formula	symmetry	theory	formation energy from the elements [eV/atom]
EuKO4P	Pnma, #62	DFT (r2SCAN)	-2.9